Calculations on Ti(V)^0 in VTi2B2 in P4/mbm (30-atom supercell) with DFT (PBEsol) yield a DOS near EF (about ±0.4 eV) of 0.879 states/eV per atom.

With r2SCAN+rVV10, we obtain for Cu(Al) in B2 AlNi (1-in-16 replacement) a DOS near EF (about ±0.4 eV) of 0.458 states/eV per atom.

With optB86b-vdW, we obtain for a (0 0 1) slab of BiNiSe in P2_13 (9.2 Å slab) (remark: doubtful: it includes the strain energy of another functional's geometry) a surface energy γ of 0.7 J/m2.

Calculations on the (100) surface of CaPt2Ga2 in P4/nmm (4.1 Å film) with DFT (r2SCAN) yield a work function Φ of 3.8 eV.

Calculations on Mo(Ta)^0 (next to 1 Mo, 2 Ta and 5 W) in MoW4Ta2 in Cm (28-atom supercell) with DFT (PBEsol) yield a DOS near EF (about ±0.4 eV) of 0.433 states/eV per atom.

Calculations on the (100) surface of SrHfIr2Al in I-4m2 (17.0 Å film) with DFT (PBEsol) yield a surface energy γ of 1.5 J/m2.

With GAM, we obtain for ZrCu3 in P63/mmc (remark: doubtful: it includes the strain energy of another functional's geometry) a formation energy from the elements of 0.0 eV atom⁻¹.

With DFT (r2SCAN), we obtain for a (1 0 0) slab of NbTa2O6 in P4_2/mnm (9.9 Å slab) an E_vac − E_CBM of 4.7 eV.